Computed values

With GGA-PBEsol, we obtain for InGeI<sub>2</sub>Br (space group Cm) a directional harmonic mean hole mass ⟨1/m<sub>h</sub>*⟩⁻¹ of 0.526 m0, an isotropic shear modulus μ (Hill approximation) of 8.27 GPa, a Hill-averaged Young's modulus of 20.77 GPa, a Hill-averaged Poisson ratio of 0.256 and a longitudinal acoustic velocity (polycrystalline average) of 2.232 km/s.
Calculations on spinel cadmium gallate with HSE06+BSE yield a refractive index at 589 nm including excitonic effects of 2.088.
With GGA-PBEsol, we obtain for TiNb<sub>2</sub>CN<sub>2</sub> (space group Amm2) a longitudinal acoustic velocity (polycrystalline average) of 8.481 km/s, an aggregate shear-wave velocity V<sub>S</sub> of 4.838 km/s and an elastic-constant Debye temperature T<sub>D</sub> of 730.6 K.
With r²SCAN, we obtain for MgZr6Al (space group P4/mmm) a density of states within about 0.2 eV of the Fermi energy of 0.826 states/eV per atom.